First-principles data

Crystal  Symmetry  Case  Functional  Remark  Result
monoclinic CuGeO2  Cm, #8  -  vdW-DF-cx  -  magnetic moment per atom 0.00 μ_B/atom
orthorhombic ordered Al0.75Ga0.25Sb0.5As0.5  Pmm2, #25  -  SevenNet-l3i5 (machine-learned potential)  -  frequency of the lowest Γ-point optical mode (negative values denote imaginary frequencies) 53.79 cm⁻¹
orthorhombic ordered W0.5Mo0.5N  Pmm2, #25  -  r2SCAN  -  cell parameter a 2.860 Å; b lattice parameter 2.872 Å; lattice parameter c 4.967 Å; density 12.53 g/cc; average nearest-neighbour interatomic distance 2.171 Å; shortest bond length from Mo to its first coordination sphere 2.184 Å
tetragonal anhydrous lithium hydroxide  P4/nmm, #129  uniaxial strain ∥ [100]: +0.75%  GW (G0W0 from PBE)  -  calculated E_g 7.47 eV
orthorhombic Ca2MgPdCd  Imm2, #44  -  PBE  -  mean atomic volume 26.0 Å³/atom
tetragonal ThPd2Si2  I4/mmm, #139  -  SevenNet-l3i5 (machine-learned potential)  -  mean atomic volume 18.1 Å³/atom
tetragonal Cu2ZnSnO4  P4mm, #99  -  PBE+D3(BJ)+U  -  average DOS within approximately ±0.2 eV of the Fermi level 0.276 states/eV per atom
ordered WTe1.5S0.5  -  two-dimensional (2D) nanosheet  PBEsol  doubtful  CBM depth below vacuum 3.89 eV